When Ni solute in TiSi2 (titanium disilicide) in Fddd (rich limits from the elemental reference phases or the onset of spontaneous vacancy formation, neglecting secondary compound phases) is calculated with r²SCAN (remark: this method missed its lab check), the equilibrium activation energy of diffusion by Si vacancies, from its most stable site (Ti-rich) is 2.07 eV and the equilibrium activation energy of diffusion by Si vacancies, from its most stable site (Si-rich) is 3.62 eV.
When Co solute in NiSi (nickel monosilicide) in Pnma (rich limits from the elemental reference phases or the onset of spontaneous vacancy formation, neglecting secondary compound phases) is calculated with PBEsol on r²SCAN geometries (remark: the same calculation in r2SCAN missed its lab check; this route is in doubt), the equilibrium activation energy of diffusion by Si vacancies, from its most stable site (Ni-rich) is 2.79 eV and the equilibrium activation energy of diffusion by Si vacancies, from its most stable site (Si-rich) is 6.34 eV.
We ran optB86b-vdW on r²SCAN geometries on dissolved Au in TaSi2 in P6222 (rich limits set by the pure elements or spontaneous vacancies, ignoring other compounds) (remark: the same calculation in r2SCAN missed its lab check) and found that its equilibrium activation energy of diffusion by Si vacancies, from its most stable site (Ta-rich) is 2.10 eV and its equilibrium activation energy of diffusion by Si vacancies, from its most stable site (Si-rich) is 2.78 eV.
We ran PBEsol on r²SCAN geometries on Au solute in CoSi2 (cobalt disilicide) in Fm-3m (rich limits from the elemental reference phases or the onset of spontaneous vacancy formation, neglecting secondary compound phases) (remark: the same calculation in r2SCAN missed its lab check; this route is in doubt) and found that its equilibrium activation energy of diffusion by Si vacancies, from its most stable site (Co-rich) is 2.37 eV and its equilibrium activation energy of diffusion by Si vacancies, from its most stable site (Si-rich) is 5.15 eV.
We ran optB86b-vdW on r²SCAN geometries on La solute in WSi2 (tungsten disilicide) in I4/mmm (rich limits from the elemental reference phases or the onset of spontaneous vacancy formation, neglecting secondary compound phases) (remark: the same calculation in r2SCAN missed its lab check; may not be converged with the cell's size; this route is in doubt) and found that its equilibrium activation energy of diffusion by Si vacancies, from its most stable site (W-rich) is 1.03 eV and its equilibrium activation energy of diffusion by Si vacancies, from its most stable site (Si-rich) is 2.11 eV.